Simulation summary

1. NpAu2In (Fm-3m): the free ion's multiplets free f ion's effective moment at 300 K 2.9 μB
2. EuMg2 (No. 194): the free ion's multiplets free f ion's effective moment at 300 K 7.9 μB